r2SCAN gives a Cr-for-Si substitution in 4H-SiC (4H, Si(h) site, neutral charge state, 2 unpaired electrons) an off-centre shift of chromium relative to the lattice site of 0.01 angstrom.